First-principles data

GGA-PBEsol predicts that K3As (P63/mmc) has a density of 2.183 g/cm³, a mean distance to the nearest neighbour of 3.342 Å, a lattice constant a of 5.755 Å, a lattice constant c of 10.19 Å and a mean distance from the As site to its 11 nearest neighbours of 3.562 Å. As measured, K3As (P63/mmc) has a density of 2.14 g/cm³ (hexagonal, calculated from crystal structure) and a = 5.794 Å (Na3As type). r2SCAN+rVV10 gives boron nitride (BN) (F-43m) an energy relative to the P63/mmc structure of 24.71 meV/atom. r²SCAN predicts that Y4Ag3AuTe2 (yttrium silver gold telluride) (Imm2) has a bulk modulus of 64 GPa. GGA-PBEsol predicts that the Hg-La-Cd compound Hg4LaCd (P4/mmm) (constrained to the Mg4LaCd lattice) (remark: without LO-TO splitting) has a top optical phonon of 107 cm-1.